{"compound": "diamond cubic silicon", "system": "point defect Nb_Si, net magnetization 1 μB (q = 0), 2 μB (q = -1)", "method": "HISS", "remark": "such values missed their lab check", "0 K emission peak width (FWHM) for capture of a CBM electron by the 0 charge state [eV]": 0.07, "full width at half maximum of the emission band at 0 K for hole capture at charge -1 [eV]": 0.07}
{"compound": "electron-impact dissociative attachment of MnBr2 gas forming MnBr and Br⁻", "method": "B2GP-PLYP-D3(BJ)//ωB97X-D3(BJ)", "remark": "not checked against measurements", "thermochemical threshold at 0 K [eV]": 0.67}
{"compound": "amorphous Ga2O3", "system": "O atom (bonded to 3 Ga at 1.87 to 1.93 Å) (the higher in coupling of 2 such), defect-free, quenched sample 4", "method": "r2SCAN with semicore states", "remark": "such values missed their lab check; a learned potential made the glass", "oxygen-17 quadrupolar coupling C_Q [MHz]": 4.68}
{"compound": "a-SiO2 (4.1 OH/nm²)", "system": "reaction C6H12BO3* + H* → C6H13BO3 at a full inhibitor layer of pinacolborane (bound by HBpin + H* → BC6H12O2* + H2; 2.8 per nm²), simulation cell cross-section 1.45 nm²", "method": "r2SCAN+rVV10", "remark": "one patch of a glass that a learned potential made; the reference surface relaxed to a lower form; the slab has a lower form", "O–Si bond length of the newly formed bond in the product [Å]": 1.66}
{"compound": "low-density amorphous structure of InGaZnO4 at 5.53 grams per cubic centimetre", "system": "O atom (bonded to 1 In and 2 Ga; 2.80 Å from the defect) at interstitial H (charge +1; as a hydroxyl; nearest metals In at 2.6 Å, In at 2.6 Å, In at 2.7 Å, Ga at 2.8 Å and Ga at 2.8 Å)", "method": "LAK on r2SCAN geometries", "remark": "such values missed their lab check; a learned potential made the glass; includes a lasting rearrangement of the glass", "oxygen-17 quadrupolar coupling C_Q [MHz]": 5.72}
{"compound": "Te vacancy in freestanding monolayer 2H-MoTe2", "method": "HSE06 hybrid DFT", "remark": "such sites, shapes and spins missed their lab check", "total magnetic moment (spin only) in charge state +1 [Bohr magnetons]": 1, "total magnetic moment (spin only) in charge state 0 [Bohr magnetons]": 0.0, "total magnetic moment (spin only) in charge state -2 [Bohr magnetons]": 2}
{"compound": "bcc Mo(100) under a thin melt-quenched Ta layer", "system": "30 atoms/nm² layer, averaged over 2 samples, 159 Å² surface cell", "method": "r2SCAN meta-GGA", "remark": "not checked against measurements; a learned potential made the layer; the bare face reconstructs in this cell; so thin a layer can crystallize, which makes the result depend on the cell", "share of surface-reflected electrons that conserve k∥": 0.69, "probability of electron reflection into another band": 0.39}
{"compound": "clean Ru(0001)", "system": "bis(ethylcyclopentadienyl)ruthenium adsorbed on a full inhibitor layer of methoxytrimethylsilane (bound by SiMe3(OMe) → SiC4H11O* + ½ H2; 2.5 per nm²), less one molecule per cell,, simulation cell cross-section 1.57 nm²", "method": "rev-vdW-DF2//r2SCAN+rVV10", "remark": "not checked against measurements", "molecular adsorption energy (negative if bound) [eV]": -0.79}